formula, system, theory, remark, result
dimerized Si(100)-(2×1) surface saturated with one H atom per dimer atom, "reaction AcOH → C2H4O2* (in which the surface's Si-Si bond parts; AcOH = acetic acid), A = 1.18 nm² per cell", HSE06-D3(BJ)//r2SCAN+rVV10, not checked against measurements, "reaction energy (from the separated reactants to the adsorbed products, with the surface annealed) -0.61 eV"
bare W(110) surface, "reaction [C2H5O]* + MoOCl4 → Cl* + [C2H5O]MoOCl3 at a full inhibitor layer of ethanol (bound by EtOH → C2H5O* + ½ H2; 6.7 per nm²), A = 1.48 nm² per cell", rev-vdW-DF2//r2SCAN+rVV10, not checked against measurements; other bonds change too, reaction energy (from the separated reactants to the adsorbed products) -1.61 eV; reaction energy (from the separated reactants to the separated products) -0.35 eV
amorphous SiO2 with 4.1 OH per nm², "reaction OH* + BuNH2 → C4H10N* + H2O (BuNH2 = butylamine), 1.45 nm² cell", rev-vdW-DF2//r2SCAN+rVV10, not checked against measurements; one patch of a glass that a learned potential made; the gaseous product is hardly bound there; the slab has a lower form, reaction energy (from the separated reactants to the adsorbed products) 0.22 eV
amorphous Si3N4 with 4.3 NH2 and 4.3 NH per nm², "reaction N-H* + HfCp(NMe2)3 → N-Hf(C5H5)(NMe2)2* + HNMe2 (HfCp(NMe2)3 = (cyclopentadienyl)tris(dimethylamido)hafnium) at a full inhibitor layer of hexafluoroacetylacetone (enol) (bound by Hhfac + NH2* → C5HO2F6* + NH3; 1.7 per nm²), 1.16 nm² cell", r2SCAN+rVV10, not checked against measurements; its edge-sharing tetrahedra may be unusually reactive; one patch of a glass that a learned potential made; the separated products may be too high; the slab has a lower form, reaction energy (from the separated reactants to the separated products) 0.78 eV
reaction Rh(EtCp)(cod)* + H* → Rh(cod)* + EtCpH* on Rh(211), "EtCpH: 1-ethylcyclopentadiene, cod: 1,5-cyclooctadiene", rev-vdW-DF2, this method puts whole depositions too far uphill, reaction energy (each species adsorbed separately) -1.38 eV
amorphous Al2O3 surface with an OH density of 7.2 nm⁻², "reaction [C5H7O2]* + MoCl5 → Cl* + [C5H7O2]MoCl4* at a full inhibitor layer of acetylacetone (enol) (bound by Hacac + OH* → C5H7O2* + H2O; 3.6 per nm²), less one molecule per cell,, A = 1.11 nm² per cell", r2SCAN+rVV10, not checked against measurements; one patch of a glass that a learned potential made; the slab has a lower form, reaction energy (from the separated reactants to the adsorbed products) -0.03 eV
amorphous HfO2 surface with an OH density of 6.7 nm⁻², "reaction OH* + iPrOH → OiPr* + H2O (iPrOH = isopropanol), A = 1.19 nm² per cell", ωB97M-V//r2SCAN+rVV10, not checked against measurements; one patch of a glass that a learned potential made, reaction energy (from the separated reactants to the adsorbed products) -1.10 eV; reaction energy (from the separated reactants to the separated products) -0.08 eV; desorption energy of the gaseous product 1.01 eV
*SiH2N(CH3)2 → *SiHN(CH3)2 + *H on NbSi2(10-12) (Si-terminated), -, r2SCAN+rVV10//rev-vdW-DF2, not checked against measurements, reaction energy (each species adsorbed separately) -0.18 eV
the reaction CNH* → CN* + H* on Ru/Si-terminated CsCl-type RuSi(110), -, RPBE//rev-vdW-DF2, not checked against measurements, reaction energy (each species adsorbed separately) 0.61 eV
"surface reaction cyclo[CH(SiI2)CHCHCHCH](ads) → cyclo[CH(SiI)CHCHCHCH](ads) + I(ads) on IrSi(011) (Si termination, b < a < c setting)", -, optB88-vdW//rev-vdW-DF2, not checked against measurements, reaction energy (each species adsorbed separately) -0.01 eV
reaction Mo(C6H6)* → Mo* + C6H6* on Si-terminated hexagonal MoSi2(10-11), -, RPBE//rev-vdW-DF2, this method puts whole depositions too far uphill, reaction energy (each species adsorbed separately) 1.64 eV
Cu(100) with a terrace I density of 1.0 per nm², "etch step *CuI + *I → CuI2(g) (the Cu is an adatom, and takes I from the terrace), surface area of 1.01 nm² per cell", RPBE//r2SCAN+rVV10, not checked against measurements, "reaction energy (to the adsorbed products, before desorption) 0.09 eV"